NbRuGe [Pnma]
functional: r²SCAN
occupation n_4d per Nb atom: 4.2
EF-referenced center of mass of the occupied Nb 4d partial DOS: -2.59 eV
occupation n_4d per Ru atom: 7.4
EF-referenced center of mass of the occupied Ru 4d partial DOS: -2.71 eV
occupation n_4s per Ge atom: 1.2
EF-referenced center of mass of the occupied Ge 4s partial DOS: -9.86 eV

BaSr2SnO5 [Immm]
functional: r²SCAN
occupation n_2p per O atom: 5.3
O 2p-band center vs. VBM (occupied states): -1.45 eV

In4SnTe5 [I4/mmm]
functional: r²SCAN+rVV10
mean atomic volume: 30 Å³/atom

HgFe2Br8 [C2/m]
functional: r²SCAN+U+rVV10
spacing between the uppermost valence band and the next one of like spin: 0.01 eV

Hf3Ru4Ga [Pmmm]
functional: r²SCAN
ε1 at 633 nm: 11
optical dielectric constant (imaginary part, 633 nm): 18

HfRh2 [Pnma]
functional: r²SCAN
absorptive part of the interband relative permittivity at 0.5 eV: 73
absorptive part of the interband relative permittivity at 0.75 eV: 54
absorptive part of the interband relative permittivity at 1 eV: 40
absorptive part of the interband relative permittivity at 1.25 eV: 38
absorptive part of the interband relative permittivity at 1.5 eV: 33
absorptive part of the interband relative permittivity at 2 eV: 23

Ba3MgMo2O9 [C2]
functional: r²SCAN+U
single-crystal elastic constant C11: 246 GPa
single-crystal elastic constant C12: 80.0 GPa
single-crystal elastic constant C13: 72.0 GPa
single-crystal elastic constant C22: 250 GPa
single-crystal elastic constant C23: 74.1 GPa
single-crystal elastic constant C33: 252 GPa

Sc3RuZn8 [R3m]
functional: r²SCAN
remark: metallic, and in good metals electrons carry most of the heat
B/G: 1.55
compressional wave velocity: 5.30 km s⁻¹
transverse acoustic velocity: 3.12 km s⁻¹
average elastic wave velocity vm: 3.46 km s⁻¹
Debye temperature TD: 413 K
κ_min: 1.0 W m-1 K-1